Calculated properties

Compound; Space group; System; Functional; S at carrier concentration 1e+18 cm⁻³ and T = 600 K [μV K⁻¹]; S at carrier concentration 1e+19 cm⁻³ and T = 600 K [μV K⁻¹]; S at carrier concentration 1e+20 cm⁻³ and T = 600 K [μV K⁻¹]; S at carrier concentration 1e+21 cm⁻³ and T = 600 K [μV K⁻¹]
NaPb2IO6; P21/c; n-type carriers; HSE06 + spin-orbit coupling; -579; -382; -198; -83
Ca2TiSiO6; Fm-3m; hole-type charge carriers; r²SCAN + spin-orbit coupling; 790; 592; 394; 204